Calculated properties

Q: What does r²SCAN give for B at the Σ7 (321)[-111] symmetric tilt grain boundary in fcc Ir (most stable site, one solute atom per 0.83 nm²)?
A: The distance from the B solute to the nearest Ir atom is 2.16 angstrom, the Bader charge of the boron solute is 0.28 e and the V_Voronoi of the B solute is 10.3 Å³.